Calculated properties

## hexagonal NbSi2 in P6222, random distribution of silicon vacancies, 12.2 defects per 100 lattice sites, i.e. 18% of the Si sublattice
DFT (PBEsol) results
remark: many defects may have changed form on relaxing; not fully relaxed
shortest Nb–Nb distance: 2.74 Å
shortest Nb–Si distance: 2.42 Å
shortest Si–Si distance: 2.38 Å